First-principles data

FeRh4In5 (space group P4/mmm) | MACE-MPA-0 (machine-learned potential) | wavenumber of the lowest-lying optical phonon at the Brillouin zone centre (negative if imaginary) 51.12 cm-1
Li1 Rb1 Te2 Zn1 (space group No. 119) | GGA-PBEsol | wavenumber of the lowest-lying optical phonon at the Brillouin zone centre (negative if imaginary) 57.97 cm-1 | relative permittivity ε_r (electronic contribution, averaged over directions) 6.282 | long-wavelength index of refraction (isotropic average) 2.506